CoSi2 (111) (Fm-3m) on a TiSb2 (101) (I4/mcm) substrate / r2SCAN+rVV10 / work of separation: 1.95 J/m² / shortest distance across: 2.53 Å / contact potential: 0.862 eV
CaMg2N2 (0001) (P-3m1) on a NaBr (100) (Fm-3m) substrate / r2SCAN+rVV10 / work of separation: 0.281 J/m² / shortest distance across: 2.93 Å / interface dipole: 0.184 eV
R-3c Al2O3(0001) on P63/mmc WSe2(0001) / r2SCAN+rVV10 / work of separation: 0.410 J/m² / shortest distance across: 2.90 Å / interface dipole: 0.489 eV
Mn2Au (001) (I4/mmm) on a ScAs (100) (Fm-3m) substrate / r2SCAN+rVV10 / work of separation: 1.71 J/m² / shortest distance across: 2.39 Å / contact potential: -0.383 eV
WSi2 (001) (I4/mmm) on an In2Si2O7 (010) (C2/m) substrate / r2SCAN+rVV10 (remark: this method failed a lab check: work of separation) / work of separation: 2.50 J/m²
BN (0001) (P63/mmc) on a RbLaSe2 (10-14) (R-3m) substrate, fit 2 / r2SCAN+rVV10 / work of separation: 0.306 J/m² / shortest distance across: 3.43 Å / interface dipole: -0.259 eV
Fm-3m Cu(100) on Pnma Sr2Si(100), fit 3 / r2SCAN+rVV10 (remark: this method failed a lab check: work of separation) / work of separation: 1.30 J/m²
TaIr3 (100) (Pm-3m) on a PtSn (10-10) (P63/mmc) substrate / r2SCAN+rVV10 / work of separation: 3.16 J/m² / shortest distance across: 2.60 Å / contact potential: 0.500 eV
LiZnP (110) (F-43m) on a Ge (110) (Fd-3m) substrate, fit 2 / r2SCAN+rVV10 / work of separation: 1.42 J/m² / shortest distance across: 2.42 Å / interface dipole: -1.02 eV
Cu (111) (Fm-3m) on a HfZrO4 (110) (P-1) [baddeleyite (110)] substrate, fit 4 / r2SCAN+rVV10 (remark: this method failed a lab check: work of separation) / work of separation: 1.11 J/m²
Fe (110) (Im-3m) on a HfO2 (100) (P42/nmc) substrate / r2SCAN+rVV10 (remark: this method failed a lab check: work of separation) / work of separation: 1.61 J/m²
ScVO4 (101) (I41/amd) on a SrTiO3 (110) (Pm-3m) substrate / r2SCAN+rVV10 / work of separation: 1.19 J/m² / shortest distance across: 1.99 Å / interface dipole: 0.112 eV
Zr3Al3C5 (0001) (P63/mmc) on an In (101) (I4/mmm) substrate, fit 2 / r2SCAN+rVV10 / work of separation: 1.71 J/m² / shortest distance across: 2.76 Å / contact potential: -1.13 eV
GaN (10-10) (P63mc) on a LaAlO3 (0001) (R-3c) substrate, fit 2 / r2SCAN+rVV10 / work of separation: 1.69 J/m² / shortest distance across: 1.89 Å / interface dipole: 1.21 eV
Pt2Si (101) (I4/mmm) on a WC (10-10) (P-6m2) substrate / r2SCAN+rVV10 / work of separation: 3.24 J/m² / shortest distance across: 2.07 Å / contact potential: -0.497 eV
F-43m InAs(110) on Fddd SrN6(011) / r2SCAN+rVV10 / work of separation: 0.565 J/m² / shortest distance across: 2.37 Å / interface dipole: 0.303 eV
Al (111) (Fm-3m) on a MgMoN2 (0001) (P63/mmc) substrate / r2SCAN+rVV10 (remark: this method failed a lab check: work of separation) / work of separation: 1.43 J/m²
Dy2O3 (110) (Ia-3) on a GaN (110) (F-43m) substrate / r2SCAN+rVV10 / work of separation: 1.68 J/m² / shortest distance across: 1.88 Å / interface dipole: -2.26 eV
MgSe (100) (Fm-3m) on a MgAs4 (103) (P41212) substrate, fit 3 / r2SCAN+rVV10 / work of separation: 0.452 J/m² / shortest distance across: 2.42 Å / interface dipole: -0.814 eV
TiN (001)/wurtzite-structured ZnO (11−20) / r2SCAN+rVV10 (remark: this method failed a lab check: a work of adhesion's change between two substrates) / work of separation: 1.31 J/m² / work of adhesion (at most twice the metal's surface energy): 1.31 J/m² / contact angle: 106 degrees
Ca3AsN (001) (Pnma) on a SnO2 (100) (P42/mnm) substrate, fit 4 / r2SCAN+rVV10 / work of separation: 1.29 J/m² / shortest distance across: 2.37 Å / interface dipole: -3.60 eV
I4/mmm NbGa3(001) on Fm-3m Au(100), fit 2 / r2SCAN+rVV10 / work of separation: 2.70 J/m² / shortest distance across: 2.58 Å / contact potential: -0.816 eV
Im-3m Cs(110) on R-3m RbSmO2(0001) / r2SCAN+rVV10 (remark: this method failed a lab check: work of separation) / work of separation: 0.0708 J/m²
Au (110) (Fm-3m) on a Rb2TeCl6 (110) (Fm-3m) substrate / r2SCAN+rVV10 (remark: this method failed a lab check: work of separation) / work of separation: 0.292 J/m²